Calculated properties

Crystal; Symmetry; System; Theory; Remark; Total energy with respect to the Cm-ordered phase [meV/atom]
Y2HfTiO7; C2/m, monoclinic; C2/m ordering, 100% unlike pairs; HSEsol; doubtful: it includes the strain energy of another functional's geometry; 0.022
Hg2SSe; Pmc21; -; PBEsol; -; -2.407
Nb4As3P; P1, triclinic; P1 ordering, 50% unlike pairs; r2SCAN; -; 5.095
MgCdZn2O4; P1, triclinic; P1 ordering, 73% unlike pairs; PBE+D3(BJ); doubtful: it includes the strain energy of another functional's geometry; -10.64
Li3PSeS3; Ama2, orthorhombic; -; HSE06; doubtful: it includes the strain energy of another functional's geometry; 3.163
TaVMoO8; P1, triclinic; P1 ordering, 100% unlike pairs; LDA; doubtful: it includes the strain energy of another functional's geometry; 6.563
SnGeSi6; P1; P1 order with 67% unlike pairs; PBEsol; doubtful: it includes the strain energy of another functional's geometry; -0.844
InGaAlSb3; P1; P1 order with 62% unlike pairs; B3LYP; doubtful: it includes the strain energy of another functional's geometry; 0.336
HfNbN2; C2/m, monoclinic; C2/m-ordered; PET-OMAD-S (machine-learned potential); -; -13.06
In3AlP3As; P1; -; PET-OMAD-S (machine-learned potential); -; 0.753
GaAl2Sb3; Cc, monoclinic; -; PBEsol; -; 0.095
Sc2AlGaN4; P-1, triclinic; P-1 ordering, 60% unlike pairs; PBEsol; doubtful: it includes the strain energy of another functional's geometry; -0.804